Calculated properties

1. alpha-Al2O3 [R-3c, rhombohedral], interstitial Ag atom, net spin 2 μB at charge +3 and 1 μB at charge +2: HISS (remark: the same atoms are lower as another defect) mass-weighted displacement ΔQ between the charge states (+3/+2) 1.36 amu^½ Å, largest displacement of an atom between the charge states (+3/+2) 0.15 Å
2. O interstitial near the amorphous HfO2/monolayer WS2 interface, 0.3 Å into the monolayer WS2 from interface 1, bonded to 3 Hf at charge +1, bonded to 3 Hf at charge -2: HSE06+D3(BJ) (remark: one site in one model; one charge is only metastable; includes a wider rearrangement of the stack; the defect moves or rebonds away from this site; not converged with the cell's size; its depth differs with its charge; this method missed its lab check; includes rebonding) mass-weighted displacement ΔQ between the charge states (0/-1) 15.4 amu^½ Å